First-principles data

We ran r2SCAN meta-GGA on tetragonal La₃Pd₂Ru in P4/mmm and found that its imaginary part of the interband dielectric function at 3 eV is 13 and its imaginary part of the interband dielectric function at 5 eV is 9.4.

When monoclinic GaPSbSr₂ in P2₁/m is calculated with r2SCAN+rVV10, the calculated electronic band gap Eg with SOC included is 0.00 eV.

When hexagonal strontium chloride hydroxide (Sr(OH)Cl) in P6₃mc is calculated with r2SCAN meta-GGA, the modulus of the oxygen nuclear quadrupole coupling e²Qq/h is 7.84 MHz, the position of the highest-frequency peak in the oxygen NQR spectrum is 2.35 MHz, the hydrogen electric field gradient (Vzz) is 4.42 ×10²¹ V/m², the (Vxx − Vyy)/Vzz at the H site is 0.00, the modulus of the hydrogen nuclear quadrupole coupling e²Qq/h is 0.305 MHz and the position of the highest-frequency peak in the hydrogen NQR spectrum is 0.229 MHz.

We ran r2SCAN+U on Li4MnGeO6 in C2 and found that its mean atoms-in-molecules (AIM) basin volume for Li is 2.8 Å^3, its mean atoms-in-molecules (AIM) basin volume for Mn is 6.5 Å^3, its mean atoms-in-molecules (AIM) basin volume for Ge is 6.0 Å^3 and its mean atoms-in-molecules (AIM) basin volume for O is 12.7 Å^3.

When monoclinic CaCu₂Sn₂ in C2/m is calculated with r2SCAN meta-GGA, the average Ca Bader charge is 1.42 e, the average Cu Bader charge is -0.44 e and the average Sn Bader charge is -0.27 e.

We ran r2SCAN meta-GGA on orthorhombic ordered Zr₁.₅Ti₀.₅Ga in Cmmm and found that its modulus of the gallium nuclear quadrupole coupling e²Qq/h is 9.16 MHz and its position of the highest-frequency peak in the gallium NQR spectrum is 4.63 MHz.

When triclinic C₉H₁₆N₂O₃ in P1̄ is calculated with r2SCAN+rVV10 shifted to the HSE06 gap, the long-wavelength refractive index is 1.62, the electronic dielectric constant is 2.62, the optical constant n at 589 nm is 1.64, the long-wavelength birefringence is 0.140, the birefringence Δn at 589 nm is 0.151 and the Abbe number Vd is 49.

When monoclinic Nb₄Pd in C2/m is calculated with r2SCAN meta-GGA, the imaginary part of the interband dielectric function at 0.5 eV is 127, the imaginary part of the interband dielectric function at 0.75 eV is 100, the imaginary part of the interband dielectric function at 1 eV is 74, the imaginary part of the interband dielectric function at 1.25 eV is 49, the imaginary part of the interband dielectric function at 1.5 eV is 43 and the imaginary part of the interband dielectric function at 2 eV is 30.